DFT results

formula; case; method; remark; shift of the highest occupied level from its position in the polar Pca2_1 film, using anion alignment [eV]; CBM relative to the polar Pca21 film's CBM, anion-aligned [eV]
HfO2:Mg (3.12 cat%) in the monoclinic P21/c phase with compensating V_O on 1.56% of sites; Hf31MgO63 SQS supercell, one configuration, matched to the polar phase's (001) plane at +2% biaxial strain, own lowest-energy orientation; HSE06 on r2SCAN+rVV10 geometries; not checked against measurements; 0.09; 0.35
Hf0.5Zr0.5O2:Ba (3.12 cat%) in the monoclinic P21/c phase with compensating V_O on 1.56% of sites; Zr16Hf15BaO63 SQS supercell, one configuration, matched to the polar phase's (001) plane at +1% biaxial strain, own lowest-energy orientation; HSE06 on r2SCAN+rVV10 geometries; not checked against measurements; 0.00; 0.06
monoclinic (P21/c) HfO2 with Mg on 6.25% of the cation sites and compensating vacancies on 3.12% of the O sites; clamped to the polar phase's (111) plane at -2% biaxial strain, in its own lowest orientation, one quasi-random Hf30Mg2O62 cell; HSE06 on r2SCAN+rVV10 geometries; "not checked against measurements; the monoclinic phase is strongly distorted"; -0.09; 0.06
HfO2:La (6.25 cat%) in the monoclinic P21/c phase with compensating V_O on 1.56% of sites; Hf30La2O63 SQS supercell, one configuration, matched to the polar phase's (001) plane at 0% biaxial strain, own lowest-energy orientation; HSE06 on r2SCAN+rVV10 geometries; not checked against measurements; -0.03; 0.11
antipolar orthorhombic (Pbca) ZrO2 co-doped with 6.25 cat.% Al and 6.25 cat.% Ta; Zr28Al2Ta2O64 SQS supercell, one configuration, matched to the polar phase's (001) plane at -2% biaxial strain, own lowest-energy orientation; HSE06 on r2SCAN+rVV10 geometries; not checked against measurements; -0.05; -0.21
aluminum-doped ZrO2 in the polar Pca2_1 phase, Al on 12.5% of cation sites with compensating V_O on 3.12% of O sites; Zr28Al4O62 SQS supercell, one configuration, matched to the polar phase's (111) plane at 0% biaxial strain, own lowest-energy orientation; HSE06 on r2SCAN+rVV10 geometries; "not checked against measurements; the polar phase is strongly distorted; the best-oriented polar phase is strongly distorted"; 0.00; 0.00
tetragonal polymorph of Hf0.5Zr0.5O2 (P42/nmc) with titanium replacing 12.5% of the host cations; Hf14Zr14Ti4O64 SQS supercell, one configuration, matched to the polar phase's (001) plane at 0% biaxial strain, own lowest-energy orientation; HSE06 on r2SCAN+rVV10 geometries; "not checked against measurements; the tetragonal cell is distorted, and is tetragonal only on average"; -0.13; 0.28
Al-doped antipolar orthorhombic Pbca HfO2 with 12.5% Al on the cation sites and 3.12% charge-compensating O vacancies on the O sites; Hf28Al4O62 SQS supercell, one configuration, matched to the polar phase's (111) plane at 0% biaxial strain, own lowest-energy orientation; HSE06 on r2SCAN+rVV10 geometries; "not checked against measurements; a more distorted form of the stress-free polar phase is lower"; 0.02; 0.12
polar orthorhombic (Pca21) HfO2 with Y on 6.25% of the cation sites and Ta on 6.25% of the cation sites; Hf28Y2Ta2O64 SQS supercell, one configuration, matched to the polar phase's (001) plane at +2% biaxial strain, own lowest-energy orientation; HSE06 on r2SCAN+rVV10 geometries; not checked against measurements; -0.02; 0.01
P42/nmc tetragonal HfO2, Gd on 12.5% of cation sites, compensating O vacancies on 3.12% of O sites; Hf28Gd4O62 SQS supercell, one configuration, matched to the polar phase's (111) plane at 0% biaxial strain, own lowest-energy orientation; HSE06 on r2SCAN+rVV10 geometries; "not checked against measurements; the tetragonal cell is distorted, and is tetragonal only on average; 4f levels left out"; 0.00; 0.62
In-doped antipolar orthorhombic Pbca ZrO2 with 6.25% In on the cation sites and 1.56% charge-compensating O vacancies on the O sites; Zr30In2O63 SQS supercell, one configuration, matched to the polar phase's (001) plane at -2% biaxial strain, own lowest-energy orientation; HSE06 on r2SCAN+rVV10 geometries; not checked against measurements; -0.15; -0.14